We ran r²SCAN on a (102) slab of AgCuZnSiTe4 [I-4] and found that its surface energy σ is 0.33 J/m2. When Ca24Co5GaO36 [P-3] is calculated with r2SCAN+U, the shear modulus is 66 GPa and the Young's modulus is 169 GPa. When BaPb2As2 [R-3m] is calculated with r2SCAN+rVV10, the bulk modulus B is 37 GPa. When MnRh5 [Cmmm] is calculated with r²SCAN, the shear modulus is 132 GPa and the Young's modulus is 332 GPa. When U2CoAl4Ge2 [I4/mmm] is calculated with r²SCAN, the mass density is 7.74 g/cc, the decomposition energy (negative if stable) is -34 meV/atom, the cohesive energy per atom is 4.65 eV/atom and the total density of states (TDOS) at E_F is 0.54 per eV per atom. When SrCu2Ga [R-3m] is calculated with r²SCAN, the shear modulus is 28 GPa and the Young's modulus is 73 GPa. When MgTiPt2 [Fm-3m] is calculated with r2SCAN+rVV10, the enthalpy of formation is -0.92 eV/atom. When a (211) slab of TcPdAl2 [P4/mmm] is calculated with r²SCAN, the surface energy σ is 2.31 J/m2. We ran r²SCAN on GdY3Te4I4 [Cmm2] and found that its enthalpy of formation is -1.67 eV/atom. When a (111) slab of Sc2PdAg [P4/mmm] is calculated with r²SCAN, the workfunction is 3.31 eV. We ran PBEsol on Sr2V5O9 [P4/mmm] and found that its enthalpy of formation is -2.61 eV/atom. We ran the study of a defect (r2SCAN+rVV10, against HSE06's band edges, with one trapped carrier's self-interaction removed) on substitutional sodium on the lead site in beta-PbO and found that its ΔH_f of the defect at E_F = E_VBM + E_g/2 in its most favorable growth limit is 0.69 eV. We ran r²SCAN on Cd16RuSi15N32 [P1] and found that its average volume per atom is 12.0 Å³ per atom. We ran HSE06 on PdV2O6 [C2/c] and found that its calculated minimum direct band gap is 1.95 eV and its calculated band gap with SOC is 1.94 eV. We ran r2SCAN+rVV10 on HfTeO5 [C2/c] and found that its bulk modulus B is 215 GPa. When Y4AgTe [P2_1/m] is calculated with r2SCAN+rVV10 (remark: the magnetic order is undecided), the net magnetization is 0.03 μB per atom. We ran HSE06 with spin-orbit coupling where it matters, at 300 K on Ba2Bi2O5 [P2_1/c] and found that its conduction-band DOS effective mass from HSE06 is 0.61 m0. When ZrSb2 [I4/mcm] is calculated with r²SCAN, the shear modulus is 49 GPa and the Young's modulus is 124 GPa. We ran r²SCAN on a (010) slab of EuAu2Hg [Cmcm] and found that its surface energy σ is 0.55 J/m2. We ran r2SCAN+rVV10 on Sr3Bi2Se6 [R-3m] and found that its bulk modulus B is 39 GPa. When CrB-type LaGa [Cmcm] is calculated with r²SCAN, the net magnetization is 0.04 μB per atom. We ran r²SCAN on NaYSe2 [Pmmn] and found that its enthalpy of formation is -1.96 eV/atom. When Hg2TeCl3 [P2_1/c] is calculated with r2SCAN+D4, the average volume per atom is 28.3 Å³ per atom. We ran RPBE on a (001) slab of TiTaN [P4/nmm] (slab: large) and found that its RPBE adsorption energy of H is 0.47 eV, its RPBE E_ad(OH) is -0.607 eV and its E_ads(H) − E_ads(OH) (RPBE) is 1.08 eV.